Computed values

1. ordered AgBSe₀.₅S₁.₅ (C2), T = 600 K: DFT-r2SCAN lattice component of thermal conductivity (κl) 0.89 W/m·K, isotopically pure lattice thermal conductivity 0.90 W/m·K, κL at 100 nm grain size 0.84 W/m·K, lattice heat diffusivity 0.38 mm²/s, volumetric heat capacity at constant volume 2.33 MJ/(m³ K), anharmonic linewidth/frequency (heat-capacity-weighted, %) 7.6